DFT results

1. Fe₅Ir (P4/mmm), (101)-oriented surface, slab thickness = 10.7 Å: HISS calculated band gap 0.00 eV
2. TiTa (P4/nmm), (001) surface, 12.9 Å film: hybrid DFT (HSE06) calculated band gap 0.00 eV
3. TiPdIn, (101̄0) slab, ~8 Å thick, outermost In replaced by Ga: optB88-vdW calculated band gap 0.00 eV
4. ScBi₂S₄Cl (C2/m): hybrid DFT (HSE06) calculated band gap 2.53 eV
5. ZrNbO₄ (I4₁md), (110)-oriented surface, slab thickness = 7.2 Å: PBEsol+DMFT calculated band gap 0.00 eV
6. Fe₂Ru₃Co₄Ni (Pm): BLYP calculated band gap 0.00 eV
7. MnS6F2 (C2/m), sheet, 1 layer: PBEsol+SOC (remark: not the ground state) calculated band gap 0.78 eV
8. IrBiP (P2₁/c): hybrid DFT (HSE06) calculated band gap 0.41 eV
9. ZrSnTe₂S₂, atomically thin sheet: hybrid DFT (HSE06) calculated band gap 0.00 eV
10. CoNi (P-6m2): OFR2 calculated band gap 0.00 eV
11. WRu₃Al₂ (P4/mmm), (110)-oriented surface, slab thickness = 8.5 Å: DFT (LDA) calculated band gap 0.00 eV
12. ordered RhAs₀.₅Sb₀.₅ (P2₁/c): r2SCAN+SOC calculated band gap 0.00 eV